Simulation summary

| Compound | System | Method | Remark | Result |
|---|---|---|---|---|
| amorphous TiO2 | reaction Ti-O + CH3OH → Ti-OCH3 + H-O of one molecule with one Ti-O bond, at one 1.95 Å bond picked as typical, with the attacked Ti bonded to 6 O, and the leaving O to 3 Ti at angles of 107° and 135° to the bond | r²SCAN+rVV10 | a learned potential made the glass; other bonds change too | zero-point correction ΔE_ZPE for the intact molecule adjacent to the bond before reaction (vs. isolated molecule and pristine glass) 0.18 eV |
| a-SiO_x with x = 1.75 (simulation cell: Si40O70) | reaction Si-Si + NH3 → Si-NH2 + H-Si of one molecule with one Si-Si bond, at one 2.37 Å bond picked for a low transition state, with the attacked Si bonded to 2 O and 2 Si, and the leaving Si to 3 O and 1 Si at angles of 103°, 112° and 117° to the bond | r²SCAN+rVV10 | the glass is a bond-switching model | zero-point correction ΔE_ZPE for the intact molecule adjacent to the bond before reaction (vs. isolated molecule and pristine glass) 0.13 eV |
| low-k organosilicate glass (SiCOH) with a 1:1 CH3:Si ratio (Si22C22O33H66 supercell) | reaction Si-CH3 + CH3OH → Si-OCH3 + CH4 of one molecule with one Si-CH3 bond, at one 1.86 Å bond picked as typical, with the attacked Si bonded to 2 O and 2 C, and the leaving C to 3 H and 1 Si at angles of 110°, 111° and 112° to the bond | r²SCAN+rVV10 | the glass is a bond-switching model | zero-point correction ΔE_ZPE for the intact molecule adjacent to the bond before reaction (vs. isolated molecule and pristine glass) 0.06 eV; zero-point energy correction to the transition-state energy relative to the free gas and the empty glass -0.06 eV; zero-point contribution to the reaction energy (referenced to the isolated molecule and the empty glass, by-product in the gas phase) -0.02 eV |
| Zr2Al2O7 glass | reaction Zr-O + HBr → Zr-Br + H-O of one molecule with one Zr-O bond, at one 2.19 Å bond picked as typical, with the attacked Zr bonded to 7 O, and the leaving O to 1 Al and 3 Zr at angles of 101°, 105° and 114° to the bond | r²SCAN+rVV10 | a learned potential made the glass; other bonds change too | zero-point correction ΔE_ZPE for the intact molecule adjacent to the bond before reaction (vs. isolated molecule and pristine glass) 0.11 eV |